When B on Ge's site in diamond-cubic Ge in Fd-3m is calculated with r²SCAN, the shortest B–Ge separation, defect charge -1 is 2.16 Å and the off-centre displacement of the B atom at charge -1 is 0.04 Å.